Computed values

rev-vdW-DF2 gives hydrogen incorporated at one lattice site of the silicon plane that terminates the (112) surface of tetragonal MoSi₂ (H sits at the side of the vacancy, whose formation is included) a H height above the topmost atoms of the clean surface of 0.26 angstrom, an off-center displacement of H of 2.00 angstrom, a d_min(H–Si) of 1.64 angstrom, a d_min(H–Mo) of 1.92 angstrom, a H Bader charge of -0.53 e and a maximum atomic displacement d_max in the host of 0.65 angstrom.